Computed values

1. La4Ag3Cu (P4/mmm), (110) surface, 13.1 Å film: DFT-PBEsol surface energy per unit area 0.85 J/m^2
2. Ti2Ta2C3 (C2/m), (001) surface, 5.2 Å film: DFT-PBEsol surface energy per unit area 2.52 J/m^2
3. tetragonal Hf3Zn2(101) surface (P4/mmm), film thickness 6.3 Å: HISS (remark: doubtful: it includes the strain energy of another functional's geometry) surface energy per unit area 2.08 J/m^2
4. orthorhombic Pb4CdS5(100) surface (Immm), film thickness 8.2 Å: DFT-HSE06 (remark: doubtful: it includes the strain energy of another functional's geometry) surface energy per unit area 0.27 J/m^2
5. tetragonal MgAg2Cu(100) surface (I4/mmm), film thickness 10.0 Å: r2SCAN+D3(BJ) surface energy per unit area 1.45 J/m^2
6. tetragonal MnFe7(100) surface (I4/mmm), film thickness 7.9 Å: DFT-HSE06 (remark: doubtful: it includes the strain energy of another functional's geometry) surface energy per unit area 2.02 J/m^2
7. cubic MgScRhPd(110) surface (F-43m), film thickness 8.9 Å: DFT-r2SCAN surface energy per unit area 1.47 J/m^2
8. rhombohedral BaVF6(11-20) surface (R-3), film thickness 7.4 Å: DFT-r2SCAN surface energy per unit area 0.23 J/m^2